- Cl-precovered Mo(110) (5.3 Cl per nm²) with adsorbed NH₃, surface cell area 1.12 nm²: rev-vdW-DF2 minimum adsorbate–surface N–Mo distance 2.30 Å, adsorbate N–H bond length 1.02 Å
- adsorbed NH₂N on β-phase Mo₂N(001) with a mixed Mo–N termination: rev-vdW-DF2 minimum adsorbate–surface N–Mo distance 2.12 Å, intra-adsorbate N–N bond length 1.46 Å, adsorbate N–H bond length 1.02 Å